Ca2Al3Si4 (Cmc21): theory against experiment

### Band gap
| source | value | notes |
|---|---|---|
| DFT (r2SCAN) | 0.00 eV | calculated |
| lab | 0 eV | a metal, no gap |